Simulation summary

(OH + H)/Ge(100)-(2×1) (one pair per dimer, all OH on one side of the row), surface O atom (bonded to Ge, and to W of the adsorbate; level with the adsorbate-free surface's top heavy atom) beside the adsorbed product of the step O-H* + WF6 → O-WF5* + HF, coverage 0.78 per nm²; r2SCAN+rVV10 (remark: the product may have lower forms); O–Ge bond length 1.85 angstrom; O–W(ads) bond length 1.80 angstrom